Calculated properties

Compound, Symmetry, Case, Method, Cell volume per atom [Å^3/atom]
tetragonal ordered HfIn0.5Al0.5, I-4m2, -, MACE-MPA-0 (machine-learned potential), 20.3
RaAuSF, P4/nmm, -, PET-MAD-S 1.6 (machine-learned potential), 23.1
monoclinic ordered Cs0.5K1.5AuBi, Pm, -, r2SCAN, 37.9
cubic TiMo3, Fm-3m, -, PBEsol, 15.2
rhombohedral LaTlSTe, R3m, -, HSE06, 34.0
orthorhombic K2Na2TiTe4, C222, -, r2SCAN, 40.8
Ti6GeSi2, P-62m, -, LDA, 15.1
monoclinic MoOBr2I2, C2/m, +1.5% biaxial strain in the (001) plane, r²SCAN+rVV10, 28.4